Computed values

* Zn(C2H5)Cl* dissociation into ZnCl* and C2H5* on Ir(111): r²SCAN+rVV10//rev-vdW-DF2 (remark: this method puts whole depositions too far uphill; a bond is so stretched that an adsorbate may be little more than its pieces) Δ_rE for separately adsorbed species -0.72 eV